Simulation summary

formula  symmetry  case  functional  remark  result
Al–Cl bond cleavage (Al(CH3CH(CH2)CH3)3Cl* → Al(CH3CH(CH2)CH3)3* + Cl*) on the Al/Co termination of CoAl(110)  -  -  optB88-vdW//rev-vdW-DF2  this method puts whole depositions too far uphill  energy of reaction with all species adsorbed separately -0.35 eV
NO on the fluorinated rutile TiO2(110) surface carrying 5.2 terminal and 5.2 bridging F atoms per nm²  -  coverage 0.87 per nm², intact  RPBE-D3//r²SCAN+rVV10  not checked against measurements; the gap nearly closes, so it's sensitive to the cell and method; depends on the slab's thickness; the surface is metastable, as it has a lower form  binding energy to the surface (negative if bound) -0.45 eV
AlMe2Cl adsorbed on β-Si3N4(10-10) with 4.5 NH2 and 4.5 NH per nm²  -  coverage 0.76 per nm², intact  r²SCAN+rVV10  -  shortest adsorbate–surface Al–N distance 1.99 Å; shortest hydrogen bond donated by surface N-H groups, H···Cl distance 2.36 Å; largest change in aluminum-chlorine bond length on adsorption 0.106 Å; largest change in aluminum-carbon bond length on adsorption 0.043 Å
Si2N2O  Cmc2_1, #36  Ni on the Si site (Ni_Si), in its lowest form at each charge  HSE06 hybrid DFT  not checked against measurements  V_rel (q = -2, EF = VBM) 14.0 Å³; charge-state -2 relaxation volume, Fermi level pinned to the conduction band edge -4.6 Å³
Lu2Pt  Pnma, #62  r2SCAN structure, axes b < a < c  r²SCAN + Boltzmann transport with a constant mean free path  this method missed its lab check; a component's sign depends on the scattering that is assumed; the bands' parts of the mean Hall coefficient nearly cancel, so unequal scattering could change even its sign; so anisotropic that a polycrystal's value can lie far from the mean  ordinary low-field Hall coefficient RH for B ∥ a at 295 K (negative for electrons) -1.17 ×10⁻¹⁰ m³/C; ordinary low-field Hall coefficient RH for B ∥ b at 295 K (negative for electrons) -1.39 ×10⁻¹⁰ m³/C; low-field ordinary Hall coefficient RH at 295 K for B ∥ c 0.813 ×10⁻¹⁰ m³/C; orientation-averaged normal Hall coefficient at 295 K (low field, negative for n-type conduction) -0.581 ×10⁻¹⁰ m³/C
gaseous VO⁻  -  anion of: vanadium monoxide  ωB97M-V//ωB97X-D3(BJ)  -  spin multiplicity of the lowest electronic state 3
gas-phase ligand-exchange reaction RhCl(CO)2 + Al(C2H5)3 → Rh(C2H5)(CO)2 + Al(C2H5)2Cl  -  -  ωB97X-D3(BJ)  -  ΔS of reaction at 1 bar and 298 K -14.0 J/(mol K); ZPE contribution to the enthalpy of reaction 1.2 kJ mol⁻¹
Sn–O bond cleavage in Sn(OH)3-OSn(OH)3 (a cluster model of SnO2) by F⁻ in aqueous solution  -  4 further explicit waters, etchant at 1 mol/L, a path on which the metal first binds the new group  r²SCAN-D4/SMD//B3LYP-D4  this method missed its lab check; includes the metal's uptake of water; the metal may hold too few waters; forms with a further bridge, which can be much lower, were left out  Gibbs free energy of the reactant complex relative to the separated reactants at 25 °C -99.0 kJ mol⁻¹; ΔG(separated reactants → TS1) for Sn-F formation with 2 H transfers at 25 °C -48.6 kJ mol⁻¹; ΔG of the first intermediate (bond unbroken, new non-aqua ligand on the metal) vs. separated reactants at 25 °C -82.0 kJ mol⁻¹; Gibbs free energy change from the isolated reactants to the second transition state (involving 2 H transfers) at 25 °C -82.3 kJ mol⁻¹; free energy of intermediate 2, with the bond unbroken and a new non-aqua ligand on the metal centre, relative to the isolated reactants at 25 °C -116.7 kJ mol⁻¹; TS3 free energy vs. free reactants (Sn-O bond rupture, 25 °C) -74.8 kJ mol⁻¹
the gas-phase oxidative addition Ir(C2H4)Cp + CH3CH2I → Ir(C2H4)(C2H5)CpI  -  -  transition-state theory with Eckart tunneling on ωB97M-V//ωB97X-D3(BJ)  this method missed its lab check on rates; may be far slower at low pressure; backside and radical paths weren't searched  log10 k at 100 °C (high-pressure limit, k in cm³ molecule⁻¹ s⁻¹) -17.9; log10 k at 200 °C (high-pressure limit, k in cm³ molecule⁻¹ s⁻¹) -17.4; log10 k at 300 °C (high-pressure limit, k in cm³ molecule⁻¹ s⁻¹) -17.0; log10 k at 400 °C (high-pressure limit, k in cm³ molecule⁻¹ s⁻¹) -16.7
cubic InP  F-43m, #216  Sn on the P site (Sn_P), charge -1  DFT (PBEsol)  -  d_Sn–In (4 nearest In) 2.68 Å; radial force constant kr between Sn and each of its 4 nearest In neighbours 7.5 eV/Å²
reaction of adsorbed NH3 with adsorbed O to form adsorbed NH2 and OH on silicon-terminated RhSi(011) (MnP-type structure with b < a < c)  -  -  harmonic transition-state theory on RPBE//rev-vdW-DF2  -  common logarithm of the rate constant of the back reaction in s⁻¹ per site, at 300 °C and unit coverages 1.5
methyl-terminated OSG (SiCOH) with Me/Si ≈ 0.67 (Si27C18O45H54 cell)  -  one He atom, at one cell's bottleneck, centred 2.26 Å from the nearest atom of the undisturbed glass, closest contact He to H 2.45 Å  rev-vdW-DF2 on r²SCAN+rVV10 geometries  not checked against measurements; the glass is a bond-switching model; what the saddle joins is unconfirmed; the barrier is only a lower bound for its path  permeation barrier (highest point on the lowest-barrier path through the glass, relative to the free gas) 0.05 eV; migration barrier from the lowest-energy site to the highest saddle point on the most favorable path through the glass 0.09 eV
5-layer stack of MoS2 in AbA BcB CbC AcA CbC stacking  -  sites lettered from the bottom, anions in capitals  r²SCAN+rVV10  not checked against measurements  binding energy per interface between layers 22.19 meV/Å²; electrostatic potential difference (vacuum above minus vacuum below) -54.6 mV; 2D electric polarization along the upward surface normal -0.483 pC/m
SiMe4 adsorbed on α-cristobalite SiO2(101) with 4.9 Si-CH3 per nm²  -  coverage 0.61 per nm², intact  r²SCAN+rVV10  -  net atoms-in-molecules (Bader) charge on the adsorbate 0.01 e; vacuum-level change caused by the adsorbate -0.01 eV
wurtzite GaN co-doped with Li (4.17% of cation sites) and Nb (4.17% of cation sites)  -  stress-free, one quasi-random Ga44Li2Nb2N48 cell, single domain  DFT (PBEsol)  not checked against measurements  elastic constant C11 315 GPa; elastic constant C12 123 GPa; elastic constant C13 93 GPa; elastic constant C33 338 GPa; elastic constant C44 83 GPa
reduced-density amorphous InGaZnO4 (ρ = 5.24 g cm⁻³)  -  O atom (bonded to 2 In and 2 Zn; 2.68 Å from the defect) at an O vacancy holding one H (charge -1; as H on metal; the missing O was bonded to 1 In, 1 Ga and 1 Zn; nearest metals In at 1.5 Å, Ga at 1.7 Å, Zn at 1.9 Å, Zn at 3.4 Å and Zn at 3.4 Å)  r2SCAN meta-GGA  not checked against measurements; a learned potential made the glass; metals trap two of the electrons, and in HSE06 such forms are almost never as stable as charge +1; without the cell's charged background, about 0.2 eV higher per unit of positive charge; with the core hole its sign may differ  O 1s binding energy shift in the initial-state approximation, relative to the O mean in the pristine film -0.18 eV; initial-state chemical shift of the O 1s XPS binding energy from the same atom's defect-free value 0.02 eV